crystal	space group	system	method	result
Sr2BeAl	R3m	-	r2SCAN+rVV10	G 12 GPa; Young's modulus of elasticity 30 GPa
Sr2LaO3	I4/mmm	wavelength: 633, thickness: 10	PBEsol	633 nm reflectivity contrast between light polarizations 20 points; mean absorption cross section per unit volume of a small sphere in water at wavelengths from 400 to 700 nm 11.2 μm² per μm³; mean absorption cross section per unit volume of a small sphere in water at wavelengths from 700 to 1350 nm 41.3 μm² per μm³; ⟨ε2^inter⟩ (λ = 800–2500 nm) 1.1